First-principles data

## ThNTe in P4/nmm, No. 129
r2SCAN results
ΔE$_{f}$: -1.5 eV atom⁻¹

## Al$_{3}$BaNaN$_{4}$ in P-1, No. 2
HSE06 results
ΔE$_{f}$: -1.0 eV atom⁻¹

## InSe in P-3m1, interstitial H
the study of a defect (r2SCAN+rVV10, against HSE06's band edges) results
ΔH$_{f}$ of the defect at E$_{F}$ = E$_{VBM}$ + E$_{g}$/2 in its most favorable growth limit: 1.74 eV

## CaFe$_{4}$As$_{2}$O$_{24}$S$_{4}$ in P-1, No. 2, gap: HSE06, wavelength: 589, thickness: 500
r2SCAN+rVV10 with independent particles and HSE06's gap results
polarization anisotropy of the absorption onset: 0.02 eV
α at λ = 589 nm: 0.00 per μm
maximum theoretical power conversion efficiency (PCE) of a solar absorber layer 500 nm thick: 0.2 %
IPA optical dielectric constant: 3.19
Abbe no.: 22.1

## gadolinium pyrogermanate in P4$_{1}$2$_{1}$2, No. 92
HSE06 results
remark: the magnetic order is undecided
maximum local moment m$_{max}$: 6.86 μB
magnetic polarization J: 0.00 T
energy of the lowest non-ferromagnetic order relative to the ferromagnetic state: -1 meV per magnetic atom

## TaVC2 in I41/amd, (100) surface
r2SCAN results
work function φ: 3.9 eV

## Mg$_{3}$Se$_{2}$S in P-3m1, No. 164
the study of doping limits (r2SCAN+rVV10, against HSE06's band edges) results
p-type doping limit above the VBM: -0.15 eV
n-type doping limit below the CBM: -0.14 eV
higher of the two doping limits, each measured into the gap from its band edge: -0.14 eV

## Ta$_{4}$Pb$_{3}$O$_{13}$ in R3m, No. 160, W$_{Ta}$
the study of a defect in HSE06 (on r2SCAN's structures) results
dopant donor level below the CBM (HSE06): 0.90 eV
acceptor transition level of the defect above the valence band maximum (HSE06): 3.51 eV
HSE06 ionization energy of the deepest defect level, measured from the nearer band edge: 0.90 eV

## Sn$_{5}$PbPt$_{3}$ in C2/c, No. 15
r2SCAN results
magnetization M: 0.0 μB per atom

## Si$_{3}$B$_{2}$N$_{6}$ in I-43m, No. 217
r2SCAN results
volume: 11 Å³/atom

## AlMo$_{8}$Si$_{15}$ in P4mm, No. 99
r2SCAN results
bulk modulus K: 216 GPa

## K2ZnO2 in Ibam
r2SCAN results
magnetization M: 0.0 μB per atom